Mo4CoP [I422]
functional: PET-OMat-S (machine-learned potential)
polycrystalline shear modulus in the Voigt-Reuss-Hill approximation: 93.61 GPa
isotropic Young's modulus in the Voigt–Reuss–Hill (VRH) scheme: 249.4 GPa
elastic modulus C11: 356.7 GPa
elastic modulus C12: 205.1 GPa
elastic modulus C13: 195.4 GPa
elastic modulus C33: 324.5 GPa

CuPdLa2 [P4/mmm]
functional: PET-OMat-S (machine-learned potential)
polycrystalline shear modulus in the Voigt-Reuss-Hill approximation: 12.20 GPa
isotropic Young's modulus in the Voigt–Reuss–Hill (VRH) scheme: 34.22 GPa
elastic modulus C11: 79.42 GPa
elastic modulus C12: 48.07 GPa
elastic modulus C13: 49.60 GPa
elastic modulus C33: 71.19 GPa

K4Na2PBi [P-6m2]
functional: PBEsol
polycrystalline shear modulus in the Voigt-Reuss-Hill approximation: 9.24 GPa
isotropic Young's modulus in the Voigt–Reuss–Hill (VRH) scheme: 23.20 GPa
elastic modulus C11: 30.23 GPa
elastic modulus C12: 12.20 GPa
elastic modulus C13: 7.22 GPa
elastic modulus C33: 28.93 GPa

germanium dioxide [Ama2]
functional: r2SCAN
polycrystalline shear modulus in the Voigt-Reuss-Hill approximation: 21.88 GPa
isotropic Young's modulus in the Voigt–Reuss–Hill (VRH) scheme: 53.15 GPa
Poisson's ratio (Voigt–Reuss–Hill average): 0.215
longitudinal wave speed cL in a polycrystal: 4.123 km s⁻¹
polycrystalline transverse sound velocity: 2.485 km s⁻¹
experiment: GeO2 (amorphous): Poisson's ratio 0.209 (298 K); GeO2 (amorphous, vitreous): shear modulus 18.1 GPa (298 K), Young's modulus 45 GPa (77 K); GeO2 (rutile, P42/mnm): longitudinal speed of sound 8.56 km/s (298 K), transverse speed of sound 4.9 km/s (298 K)

In4NP2As [P3m1]
functional: PET-MAD-S 1.6 (machine-learned potential)
polycrystalline shear modulus in the Voigt-Reuss-Hill approximation: 30.40 GPa
isotropic Young's modulus in the Voigt–Reuss–Hill (VRH) scheme: 79.86 GPa
elastic modulus C11: 110.6 GPa
elastic modulus C12: 52.48 GPa
elastic modulus C13: 44.06 GPa
elastic modulus C33: 141.2 GPa

Ag4HfMg [Cmmm]
functional: SevenNet-l3i5 (machine-learned potential)
polycrystalline shear modulus in the Voigt-Reuss-Hill approximation: 22.60 GPa
isotropic Young's modulus in the Voigt–Reuss–Hill (VRH) scheme: 62.55 GPa
Poisson's ratio (Voigt–Reuss–Hill average): 0.384
longitudinal wave speed cL in a polycrystal: 3.577 km s⁻¹
polycrystalline transverse sound velocity: 1.553 km s⁻¹
θD^el: 196.6 K

CuYSe2 [P2/m]
functional: PET-OMat-S (machine-learned potential)
polycrystalline shear modulus in the Voigt-Reuss-Hill approximation: 27.84 GPa
isotropic Young's modulus in the Voigt–Reuss–Hill (VRH) scheme: 70.98 GPa
Poisson's ratio (Voigt–Reuss–Hill average): 0.275
longitudinal wave speed cL in a polycrystal: 4.026 km s⁻¹
polycrystalline transverse sound velocity: 2.244 km s⁻¹
θD^el: 260.4 K

PtRuMoNb [Ama2]
functional: SevenNet-0 (machine-learned potential)
remark: doubtful: the cell is unstable against strain in DFT
polycrystalline shear modulus in the Voigt-Reuss-Hill approximation: 43.96 GPa
isotropic Young's modulus in the Voigt–Reuss–Hill (VRH) scheme: 124.5 GPa
Poisson's ratio (Voigt–Reuss–Hill average): 0.417
longitudinal wave speed cL in a polycrystal: 4.923 km s⁻¹
polycrystalline transverse sound velocity: 1.862 km s⁻¹
θD^el: 250.2 K